Computed values

Crystal; Space group; Case; Theory; Result
Mn2NiPd3Ge3; Amm2; -; WC; magnetic moment per atom 0.8 μ_B/atom
Pb2SeTe (010); Pmc21; 7.5 Å thin film; PBE; ionization potential (IP) 3.7 eV